At the HISS level, CoMnNi$_2$Pd$_2$ in P2/m, monoclinic (-1.5% uniaxial strain along [010]) (remark: doubtful: the cell isn't fully relaxed) shows a volume of 14 Å3/atom.